First-principles data

DFT (r2SCAN) run on Na2ZrTeO6 (P21/c) finished: cell volume per atom = 12 A^3/atom
hybrid DFT (HSE06) run on As₂OSe₂ (P1̄, no. 2) finished: calculated energy gap = 1.6 eV
DFT (r2SCAN) run on GdRhTe (Pnma) (remark: the magnetic order is undecided) finished: net magnetic moment μ = 2.3 μB per atom
DFT (r2SCAN) run on scandium nickel phosphide ScNi₈P₂ (C2/m, no. 12) finished: shear modulus = 75 GPa, elastic modulus (E) = 199 GPa
DFT (r2SCAN) run on Ti-Cu compound TiCu₅ (F4̄3m, no. 216) finished: cell volume per atom = 12 A^3/atom
r²SCAN+rVV10 run on YTeBr (Pmmn, no. 59) finished: cell volume per atom = 35 A^3/atom
hybrid DFT (HSE06) run on tin tungsten oxide SnW₂O₈ (P2/c, no. 13) finished: κ_ph(300 K) along a from HSE06 Boltzmann transport calculations = 9.86 W/m·K, lattice thermal conductivity along the b axis at 300 K from the Boltzmann transport equation with HSE06 = 7.66 W/m·K, lattice thermal conductivity along the c axis at 300 K (BTE, HSE06) = 10.22 W/m·K, phonon MFP at 50% of cumulative κ_L at 300 K from the HSE06 Boltzmann transport equation = 95.0 nm, isotopically pure mean κ_L at 300 K (HSE06, BTE) = 8.95 W/m·K, 4-phonon scattering normalised by total scattering for heat-transporting modes at 300 K (phonon Boltzmann equation, HSE06 hybrid DFT) = 3.7 %
HSE06+D3 run on tin telluride Sn₂Te₃ (Pnma, no. 62), temperature: 300 (remark: without scattering by electrons) finished: κ_L along the highest-κ_L direction (BTE, HSE06, 300 K) = 1.67 W/m·K, isotopically pure mean κ_L at 300 K (HSE06, BTE) = 0.84 W/m·K, κ_ph(300 K) along a from HSE06 Boltzmann transport calculations = 0.47 W/m·K, lattice thermal conductivity along the b axis at 300 K from the Boltzmann transport equation with HSE06 = 1.67 W/m·K, lattice thermal conductivity along the c axis at 300 K (BTE, HSE06) = 0.36 W/m·K
DFT (r2SCAN) run on Ruddlesden–Popper Li₂SrNb₂O₇ (Cmcm, no. 63) finished: net magnetic moment μ = 0.0 μB per atom
DFT-PBEsol run on iron cobalt germanide Fe₄CoGe (P4/mmm, no. 123), (111) facet finished: work function φ = 4.6 eV
hybrid DFT (HSE06) run on lanthanum magnesium oxide La₂MgO₄ (Cmce, no. 64) finished: net magnetic moment μ = 0.0 μB per atom
DFT (r2SCAN) run on W3Ni2N (P4132) finished: spectral width of the hyperbolic region = 0.00 eV, metric chroma (C*) = 2, CIE 1976 lightness (L*) = 81.3, redness (a*) = -1, b* = 2, minimum ħω_p over polarizations = 1.57 eV
DFT (r2SCAN) run on Y₂TeO₆ (P2₁2₁2₁, no. 19) finished: net magnetic moment μ = 0.0 μB per atom
r²SCAN+rVV10 with the gap of HSE06, with independent particles run on InSiTe₃ (P3̄1m, no. 162) finished: k (film, λ = 193 nm) = 2.63, 193 nm refractive index (RI) of the film = 1.65
r²SCAN+U run on Ni₂FeSbO₆ (R3, no. 146) finished: cell volume per atom = 11 A^3/atom
r²SCANh run on barium strontium oxide BaSr₄O₅ (C2/m, no. 12) (remark: without LO-TO splitting) finished: ω_max(Γ) = 417 1/cm